Simulation summary

compound; symmetry; case; functional; remark; result
methyl-terminated amorphous SiO2 with residual OH (2.8 Si-CH3 and 1.4 OH per nm²), a model of SiOCH; -; "(1-ethyl-1,4-cyclohexadiene)(ethylbenzene)ruthenium adsorbed on a full inhibitor layer of butylphosphonic acid (bound by BuPO3H2 + OH* → PC4H10O3* + H2O; 0.7 per nm²), A = 1.45 nm² per cell"; transition-state theory on r²SCAN+rVV10; "not checked against measurements; one patch of a glass that a learned potential made; the slab may have a lower form; with estimated vibrations"; "Arrhenius activation energy of molecular desorption (250 °C) 0.77 eV; log10 of the prefactor of molecular desorption in s⁻¹ (250 °C) 19.1; log10 of the rate constant of molecular desorption in s⁻¹ (150 °C) 9.9; log10 of the rate constant of molecular desorption in s⁻¹ (250 °C) 11.7; log10 of the rate constant of molecular desorption in s⁻¹ (350 °C) 12.8"
gaseous Zn(dmae)2; -; name: bis(2-dimethylaminoethoxo)zinc; ωB97X-D3(BJ); -; "Zn-O distance (center to ligand) 1.883 Å; Zn-N distance (center to ligand) 2.158 Å; N-Zn-N angle 123 degrees; smallest N-Zn-O angle 87 degrees; largest N-Zn-O angle 106 degrees; O-Zn-O angle 152 degrees"
diamond cubic Si; Fd-3m; Ru on Si's site, neutral, 1e20 defects/cm³; PBEsol (partly with r²SCAN force constants) + T-matrix and Boltzmann transport; "the same calculation in r2SCAN missed its lab check; from a small supercell, whose images affect the defect strongly"; "lattice thermal conductivity at 300 K (with only the defect's mass change) 71.5 W/(m K); lattice thermal conductivity at 300 K (with only the defect's force-constant change) 102 W/(m K)"
F⁻-mediated splitting of GeH(SiH3)(OH)-SiH3 (SiGe model cluster) at its Ge–Si bond under aqueous conditions; -; with 3 extra water molecules treated explicitly, 1 mol L⁻¹ etchant, direct pathway involving no adduct; ωB97M-V/C-PCM//B3LYP-D4; "this method missed its lab check; no saddle was found, so a constrained structure stands in for it"; Gibbs energy of the first transition state relative to the separated reactants (Ge-F forms and Ge-Si breaks, 25 °C) 130.6 kJ/mol
gaseous SiH3(OEt); -; name: ethoxysilane; CCSD(T)//ωB97X-D3(BJ); not checked against measurements; "vertical ionization energy 10.69 eV; adiabatic ionization energy 10.06 eV"
monoclinic HfO2; -; C incorporated on the O sublattice (CO), O site type: 4 × Hf at mean 2.20 Å, spin polarization 1 μB at q = -1 and 0 μB at q = -2; DD-r²SCAN; "one charge is never the lowest (negative U); the host also self-traps holes; from an extrapolated curve; such barriers missed their lab check, and real ones can be far lower"; classical capture barrier from the configuration-coordinate curves (hole capture at charge -2) 1.83 eV
dissociation of adsorbed 1,3-cyclohexadiene into adsorbed cyclo[CH2CHCHCHCHCH] and adsorbed H on Ir(111); -; chd: 1,3-cyclohexadiene; rev-vdW-DF2; not checked against measurements; reaction energy (each species adsorbed separately) -0.48 eV
reaction Ru(cod)(CO)* → Ru(CO)* + cod* on Ru(0001); -; cod: 1,5-cyclooctadiene; rev-vdW-DF2; "this method missed its lab check; the barrier may be too low, as DFT didn't follow the whole path; DFT didn't follow the whole path"; activation barrier from the adsorbed reactant 1.24 eV
scandium-doped GaN, hexagonal BN-like polymorph with planarity enforced, 41.7% cation-site doping; -; lattice-matched in plane to wurtzite (0001), biaxially strained by -2%, one SQS supercell (Ga28Sc20N48); r²SCAN+rVV10; not checked against measurements; "lattice constant a 3.266 Å; lattice constant c 4.950 Å"
single Cu impurity in porous organosilicate glass (SiCOH) with methyl groups numbering two-thirds of the Si atoms; -; most stable site in each amorphous cell, cell-averaged; DFT (r2SCAN); "not checked against measurements; the glass is a bond-switching model"; transition level above valence band (+1/-1) 4.10 eV
the fourth transition state in the aqueous cleavage of the Si-O bond of SiF3-OAs(OH)2 (a cluster model of arsenic-doped oxide) by HF with H3O⁺; -; "3 further explicit waters, etchant at 1 mol/L, its parts already together, associative path; at this point: Si-O breaks"; ωB97M-V/SMD//B3LYP-D4; -; "Si-O Wiberg bond order (bond to the leaving group) 0.05; intrinsic atomic orbital charge on the central Si 2.07 e; intrinsic atomic orbital charge on the leaving O -0.77 e"
amorphous InGaZnO4 of low density (5.24 g/cm³); -; "O atom (bonded to 1 In, 2 Ga and 1 Zn; 2.82 Å from the defect) at interstitial H (charge +1; as a hydroxyl; nearest metals Ga at 2.5 Å, Ga at 2.6 Å, Zn at 2.6 Å, In at 2.7 Å and Ga at 2.9 Å)"; LAK on r²SCAN geometries; "such values missed their lab check; a learned potential made the glass"; quadrupole coupling C_Q of ¹⁷O -2.47 MHz